Computed values

La2Fe2Ni15 in R-3m by r²SCAN → net magnetization 0.70 μB per atom
Sr2GaTaO6 in P4/mcc by r²SCAN → net magnetization 0.00 μB per atom
MgCd7O8 in P3m1 by HSE → net magnetization 0.00 μB per atom
SrAl2Si2O8 in C2/c by r²SCAN → net magnetization 0.00 μB per atom
hexagonal perovskite Ba$_{5}$Nb$_{4}$O$_{15}$ by r²SCAN → net magnetization 0.00 μB per atom
ZrO2 in C2/m by HSE → net magnetization 0.00 μB per atom
Li9SrAl3 in C2/m by r²SCAN → net magnetization 0.00 μB per atom
Cs$_{2}$Au$_{4}$Cd$_{5}$ in Fmmm by r²SCAN → net magnetization 0.00 μB per atom
ErCsSe2 in R-3m by r2SCAN+rVV10 (remark: 4f moments left out) → net magnetization 0.00 μB per atom
RbCrV$_{2}$O$_{7}$ in P2$_{1}$/c by r2SCAN+U → net magnetization 0.00 μB per atom
Th3N4 in R-3m by r²SCAN → net magnetization 0.00 μB per atom
GdZrB$_{4}$ in P6/mmm by r²SCAN → net magnetization 0.00 μB per atom
LuTiSbO$_{6}$ in P312 by HSE → net magnetization 0.00 μB per atom
Mg2ZnTe3 in Cc by r²SCAN → net magnetization 0.00 μB per atom
Ba$_{2}$La$_{2}$Cu$_{2}$Ti$_{2}$O$_{11}$ in P4/mmm by r²SCAN → net magnetization 0.00 μB per atom
TaSbO$_{4}$ in Pnna by r²SCAN → net magnetization 0.00 μB per atom